DFT results

Q: What does vdW-DF3-opt2 give for CrTa9Nb2S6 in Pma2?
A: The volume is 17.0 Å3/atom.

Q: What does r²SCAN+U+rVV10 give for Ba4ZnScOsMoO12 in Pmmn?
A: The volume is 13.3 Å3/atom.

Q: What does r2SCAN give for orthorhombic SrAuInO4 in Pnna, #52?
A: The volume is 14.8 Å3/atom.

Q: What does HSE06 give for ZnGaAlAs2Se in P3m1?
A: The volume is 23.1 Å3/atom.

Task: estimate the r2SCAN result for rhombohedral Ba3(BO3)2 in R-3m, #166 (without spin polarization).
Answer: volume 16.2 Å3/atom

Task: estimate the r2SCAN result for tetragonal Y2Ge3N4 in I-4m2, #119.
Answer: volume 14.0 Å3/atom

Task: estimate the r²SCAN+rVV10 result for orthorhombic Cu3SiTe in Cmcm, #63.
Answer: volume 15.9 Å3/atom

Q: What does r²SCAN+rVV10 give for trigonal Zn2In2Se5 in P3m1, #156?
A: The volume is 24.9 Å3/atom.

Q: What does r2SCAN give for monoclinic GeIrO4 in P2_1/c, #14?
A: The volume is 10.0 Å3/atom.

Q: What does r2SCAN give for monoclinic La2Zn2BN3 in Pc, #7?
A: The volume is 15.2 Å3/atom.

Q: What does r²SCAN+rVV10 give for Tm2GeTe4 in P2?
A: The volume is 31.3 Å3/atom.

Task: estimate the r2SCAN result for rhombohedral Sc2In2N3 in R-3m, #166.
Answer: volume 14.8 Å3/atom

Q: What does r²SCAN+rVV10 give for Ni4AlPSe4 in P-3m1?
A: The volume is 17.4 Å3/atom.

Task: estimate the r²SCAN+rVV10 result for orthorhombic YZr2Te3 in Pmmn, #59.
Answer: volume 25.9 Å3/atom

Q: What does r²SCAN+rVV10 give for BiScSe3 in P21/m?
A: The volume is 27.8 Å3/atom.

Q: What does r2SCAN give for CoPd5Pb2Bi2Se4 in C2?
A: The volume is 22.0 Å3/atom.

Task: estimate the r2SCAN result for orthorhombic Rh2Si in Pnma, #62.
Answer: volume 13.1 Å3/atom

Task: estimate the r2SCAN result for tetragonal ScZrTa3C5 in I4mm, #107.
Answer: volume 11.7 Å3/atom

Q: What does r²SCANh give for GaTi2TaO8 in P2/c?
A: The volume is 10.4 Å3/atom.

Q: What does r2SCAN give for rhombohedral ZrNb2O5 in R-3, #148?
A: The volume is 13.6 Å3/atom.

Task: estimate the r2SCAN result for tetragonal Co2PdZn2 in P4_12_12, #92.
Answer: volume 12.8 Å3/atom

Task: estimate the HSE06 result for monoclinic BeAl2SiN4 in Pc, #7.
Answer: volume 9.3 Å3/atom

Task: estimate the r²SCAN+rVV10 result for monoclinic Pt3RhO5 in P2/m, #10.
Answer: volume 11.8 Å3/atom

Q: What does r²SCAN+rVV10 give for BPTeSe3 in P1?
A: The volume is 26.7 Å3/atom.

Task: estimate the r²SCAN+rVV10 result for triclinic Ti2SiS5 in P-1, #2.
Answer: volume 18.7 Å3/atom

Q: What does HSEsol give for orthorhombic Cs2Pt3Se4 in Fmmm, #69?
A: The volume is 28.9 Å3/atom.

Task: estimate the r2SCAN result for monoclinic Sr2AlS3 in C2, #5.
Answer: volume 27.2 Å3/atom

Task: estimate the r2SCAN result for hexagonal YGa3N4 in P6_3mc, #186.
Answer: volume 12.9 Å3/atom

Task: estimate the r²SCAN+U result for Ni7O8 in Cmmm.
Answer: volume 9.5 Å3/atom

Q: What does r2SCAN give for tetragonal LiGaSi2As4 in I-4, #82?
A: The volume is 21.6 Å3/atom.

Task: estimate the r2SCAN result for triclinic MgZnBeO3 in P1, #1.
Answer: volume 9.4 Å3/atom

Task: estimate the r²SCAN+rVV10 result for orthorhombic BiSc3Te6 in Pmc2_1, #26.
Answer: volume 31.7 Å3/atom